Computed values

orthorhombic CsBC7 (Amm2, no. 38), neutral missing Cs atom, 36 atoms per supercell by PBEsol -> average outward movement of the atoms coordinating the defect site -0.033 Å, largest displacement of a host atom 0.162 Å
cubic ordered Mg0.5Cd0.5Ag (Fm-3m, no. 225), neutral Cd antisite on the Ag site, 32 atoms per supercell by r2SCAN -> average outward movement of the atoms coordinating the defect site 0.051 Å, largest displacement of a host atom 0.066 Å
ScAlO3 (C2/m), neutral Al vacancy, 30-atom cell by PBE -> average outward movement of the atoms coordinating the defect site 0.205 Å, largest displacement of a host atom 0.313 Å
hexagonal ordered W0.5Mo0.5SSe (P-6m2, no. 187), neutral Mo antisite on the S site, 24 atoms per supercell by rev-vdW-DF2 -> average outward movement of the atoms coordinating the defect site -0.073 Å, largest displacement of a host atom 0.078 Å
trigonal ordered W0.5Mo0.5S0.5Se1.5 (P3m1, no. 156), neutral missing Se atom (site 3 of 3), 24 atoms per supercell by PBE+D3(BJ) -> average outward movement of the atoms coordinating the defect site -0.065 Å, largest displacement of a host atom 0.079 Å
3R-LaCuO2, neutral missing O atom, 32 atoms per supercell by PBEsol -> average outward movement of the atoms coordinating the defect site -0.247 Å, largest displacement of a host atom 0.247 Å
monoclinic ordered Hf0.5Zr0.5TaS4 (P2/m, no. 10), neutral Zr antisite on the Ta site (site 2 of 2), 24 atoms per supercell by PBE+D3(BJ) -> average outward movement of the atoms coordinating the defect site 0.061 Å, largest displacement of a host atom 0.069 Å
lacunar spinel GaNb4Se8, neutral missing Nb atom, 26 atoms per supercell by PBEsol -> average outward movement of the atoms coordinating the defect site -0.013 Å, largest displacement of a host atom 0.159 Å
trigonal PtSTe (P3m1, no. 156), neutral missing Pt atom, 27 atoms per supercell by PBE+D3(BJ) -> average outward movement of the atoms coordinating the defect site 0.192 Å, largest displacement of a host atom 0.458 Å
trigonal ordered Sn0.375Si0.125Ge0.5 (P3m1, no. 156), neutral missing Ge atom (next to 3 Ge and 1 Si), 32 atoms per supercell by PBE -> average outward movement of the atoms coordinating the defect site -0.276 Å, largest displacement of a host atom 0.300 Å
Hf2CN (R-3m), neutral C vacancy, 28-atom cell by r2SCAN -> average outward movement of the atoms coordinating the defect site 0.083 Å, largest displacement of a host atom 0.086 Å
triclinic ordered Sb2S0.5Se1.5Te (P1, no. 1), neutral Te antisite on the Se site (site 1 of 3), 30 atoms per supercell by rev-vdW-DF2 -> average outward movement of the atoms coordinating the defect site 0.061 Å, largest displacement of a host atom 0.068 Å
rhombohedral manganese selenide (R-3m, no. 166), neutral missing Se atom, 28 atoms per supercell by PBE -> average outward movement of the atoms coordinating the defect site -0.552 Å, largest displacement of a host atom 1.810 Å
orthorhombic TaNb2BiO10 (Amm2, no. 38), neutral Ta antisite on the Nb site (site 2 of 2), 28 atoms per supercell by PBE -> average outward movement of the atoms coordinating the defect site 0.000 Å, largest displacement of a host atom 0.015 Å
CdNiO2 (R-3m), neutral Ni vacancy, 28-atom cell by PBEsol -> average outward movement of the atoms coordinating the defect site 0.277 Å, largest displacement of a host atom 0.292 Å
Ge2Si (C2/m), neutral Ge-on-Si antisite, under +0.5% of biaxial strain in the (001) plane ({311} on the underlying cubic axes), 36-atom cell by PBEsol -> average outward movement of the atoms coordinating the defect site 0.038 Å, largest displacement of a host atom 0.043 Å